DFT-r2SCAN predicts that hydrogen interstitial defect in a-In-Zn-O, In/Zn = 2/1 (site-averaged value) (remark: a learned potential made the glass; not checked against measurements; some of its traps are shallow in r2SCAN, and may ionise in a larger cell) has a reaction energy ΔE for converting the hydride to OH beside two trapped electrons in the -1 charge state of -0.51 eV.
DFT-HSE06 gives interstitial H in a non-crystalline In-Ga-Zn mixed oxide (In:Ga:Zn = 2:1:2 by moles of metal) (site-averaged value) (remark: a learned potential made the glass; not checked against measurements; some of its traps are shallow in r2SCAN, and may ionise in a larger cell) a reaction energy ΔE for converting the hydride to OH beside two trapped electrons in the -1 charge state of -0.50 eV.